Within HSE06 hybrid DFT, lithium indium vanadium chloride (LiIn2VCl5) (#36) is found to have a calculated smallest valence-to-conduction band separation at the same k-point of 2.23 eV.